DFT results

When Ge–Ge bond rupture on HF2⁻ attack in aqueous medium (germanium represented by the cluster Ge(GeH3)3–GeH3) (extra explicit H2O: 3, etchant: 1 mol/L, pathway: direct, no adduct) is calculated with ωB97M-V/SMD//B3LYP-D4 (remark: this method missed its lab check; ωB97M-V's barriers for Ge and SiGe are far above those from measured etch rates), the overall free-energy barrier ΔG‡ (25 °C, largest climb from the reactants or any earlier minimum) is 169.6 kJ mol⁻¹, the log10 of the pseudo-first-order Eyring rate constant per bond in s⁻¹ at 25 °C and 1 mol/L etchant is -16.9 and the log10 of the dilute-limit bimolecular TST rate constant per bond in M⁻¹ s⁻¹ at 25 °C is -16.9. We ran PBE0-D3(BJ)/SMD//B3LYP-D4 on Si-O scission by H3PO4 (aqueous, HSQ cluster model SiH2(OH)-OSiH3) (3 additional explicit H₂O, etchant at 1 mol L⁻¹, alternative pathway (associative) rather than the lowest found) (remark: this method missed its lab check) and found that its overall free-energy barrier ΔG‡ (25 °C, largest climb from the reactants or any earlier minimum) is 63.3 kJ mol⁻¹. We ran PBE0-D3(BJ)/SMD//B3LYP-D4 on the aqueous HF + H3PO4 etch step that breaks the Si-O bond of the SiO2 model cluster SiF3-OSiH3 (microsolvated by 3 additional H2O, c(preassociated etchant) = 1 mol/L, associative path) (remark: this method missed its lab check) and found that its overall free-energy barrier ΔG‡ (25 °C, largest climb from the reactants or any earlier minimum) is 40.2 kJ mol⁻¹ and its base-10 logarithm of the per-bond Eyring rate in s⁻¹ at 25 °C and a pre-associated etchant concentration of 1 mol L⁻¹ is 5.8. When the aqueous cleavage of the Ge-O bond of Ge(OH)2F-OGe(OH)3 (a cluster model of GeO2) by OH⁻ (3 further explicit waters, etchant at 1 mol/L, an alternative to the lowest path found, associative path) is calculated with r²SCAN-D4/SMD//B3LYP-D4 (remark: this method missed its lab check), the overall free-energy barrier ΔG‡ (25 °C, largest climb from the reactants or any earlier minimum) is 53.6 kJ mol⁻¹. When the reaction in which water breaks the Si-H bond of aqueous SiH3-H (direct mechanism in pure water, no adduct, 3 extra explicit H2O) is calculated with DLPNO-CCSD(T)/CBS//B3LYP-D4 plus ωB97M-V/SMD solvation (remark: this method missed its lab check), the overall free-energy barrier ΔG‡ (25 °C, largest climb from the reactants or any earlier minimum) is 144.6 kJ mol⁻¹ and the log10 of the Eyring rate constant per bond (s⁻¹) in pure water at 25 °C is -12.5. When the aqueous cleavage of the Si-N bond of Si(SiH3)(NH2)2-NHSiH3 (a cluster model of silicon-rich nitride) by acid hydrolysis with H3O⁺ (3 extra explicit H2O, [etchant] = 1 M, associative pathway) is calculated with r²SCAN-D4/SMD//B3LYP-D4 (remark: this method missed its lab check; probably overstates the barrier, as another protonated group would leave first; ωB97M-V's Si-N barriers are far below those from measured etch rates), the activation free energy at 25 °C (largest rise from the reactants or any earlier minimum, on or off the pathway) is 54.4 kJ mol⁻¹ and the log10 of the pseudo-first-order Eyring rate constant per bond in s⁻¹ at 25 °C and 1 mol/L etchant is 3.3. We ran ωB97M-V/SMD//B3LYP-D4 on the aqueous cleavage of the Si-N bond of Si(OH)3-NHSiF3 (a cluster model of silicon nitride) by HF (3 further explicit waters, etchant at 1 mol/L, an alternative to the lowest path found, associative path) (remark: this method missed its lab check; ωB97M-V's Si-N barriers are far below those from measured etch rates) and found that its overall free-energy barrier ΔG‡ (25 °C, largest climb from the reactants or any earlier minimum) is 57.2 kJ mol⁻¹. When the aqueous cleavage of the Al-O bond of Al(OH)2(H2O)-OSi(OH)3 (a cluster model of a silicate of Al) by H3PO4 (3 further explicit waters, etchant at 1 mol/L, a path on which the metal first binds the new group) is calculated with r²SCAN-D4/SMD//B3LYP-D4 (remark: this method missed its lab check; the metal has fewer neighbors than in many solids, so may react far more easily than its film; the metal may hold too few waters; ωB97M-V's barriers on metals are below measured ones; forms with a further bridge, which can be much lower, were left out), the overall free-energy barrier ΔG‡ (25 °C, largest climb from the reactants or any earlier minimum) is 34.1 kJ mol⁻¹ and the log10 of the pseudo-first-order Eyring rate constant per bond in s⁻¹ at 25 °C and 1 mol/L etchant is 6.8. When the hydrolytic splitting of the B(OH)2-OSi(OH)3 cluster (borosilicate glass model) at its B-O linkage by H3O⁺ in acidic aqueous solution (3 additional explicit H₂O, etchant at 1 mol L⁻¹, alternative pathway (associative) rather than the lowest found) is calculated with ωB97M-V/C-PCM//B3LYP-D4 (remark: this method missed its lab check; probably too high, as the hydronium must stay beside the bond), the overall free-energy barrier ΔG‡ (25 °C, largest climb from the reactants or any earlier minimum) is 81.6 kJ mol⁻¹. We ran PBE0-D3(BJ)/SMD//B3LYP-D4 on the Si-O bond-breaking step in wet etching of SiO2 (modeled by the Si(OH)3-OSiH3 cluster) by liquid water (no further explicit waters, etchant at 1 mol/L, associative path) (remark: this method missed its lab check) and found that its overall free-energy barrier ΔG‡ (25 °C, largest climb from the reactants or any earlier minimum) is 139.4 kJ mol⁻¹ and its log10 of the Eyring rate constant per bond (s⁻¹) in pure water at 25 °C is -11.6. When the Ge–H oxidation reaction of GeH(GeH3)2-H (a model cluster for germanium) with the HO2⁻ ion in aqueous solution (oxidation by a one-step mechanism, 1 mol dm⁻³ etchant, 2 explicit water molecules added) is calculated with PBE0-D3(BJ)/SMD//B3LYP-D4 (remark: this method missed its lab check; B3LYP-D4 and ωB97M-V disagree, so the saddle may be misplaced; ωB97M-V's barriers for Ge and SiGe are far above those from measured etch rates), the overall free-energy barrier ΔG‡ (25 °C, largest climb from the reactants or any earlier minimum) is 115.0 kJ mol⁻¹ and the log10 of the pseudo-first-order Eyring rate constant per bond in s⁻¹ at 25 °C and 1 mol/L etchant is -7.4. We ran PBE0-D3(BJ)/SMD//B3LYP-D4 on the HF-promoted aqueous-phase hydrolysis of the Si-O linkage in the Si(OH)3-OSiH3 cluster representing SiO2 (3 extra explicit H2O, [etchant] = 1 M, associative pathway) (remark: this method missed its lab check) and found that its overall free-energy barrier ΔG‡ (25 °C, largest climb from the reactants or any earlier minimum) is 84.0 kJ mol⁻¹ and its log10 of the pseudo-first-order Eyring rate constant per bond in s⁻¹ at 25 °C and 1 mol/L etchant is -1.9.